BaCa2Zn4 in Immm, No. 71 by DFT-r2SCAN -> CIELAB lightness 87, a* value 0.00, CIELAB yellow-blue coordinate b* 6, CIELAB chroma C* 6
CaPdSi2 in Cmcm, No. 63 by DFT-r2SCAN -> unscreened Drude ħω_p 5.14 eV, minimum principal-axis bare plasma energy ħω_p,min 3.91 eV, first (lowest) plasmon energy 15.33 eV, plasmonic quality factor −ε_1/ε_2 at 633 nm 0.18, solar absorptance at zero transmittance 44 %, visible transmittance T_vis at a film thickness of 10 nm 47 %